Calculated properties

According to r2SCAN meta-GGA, the (112̄0) surface of CoPt (space group R3m) (5.3 Å thin film) has a mean distance to the nearest neighbour of 2.456 Å, a distance between the film's outermost nuclei of 4.097 Å and a shortest distance between two atoms of 2.255 Å.